r²SCAN with spin–orbit coupling gives CdZnSeS (space group P3m1) a undoped carriers of each sign (900 K) of 1.1e+15 per cm³.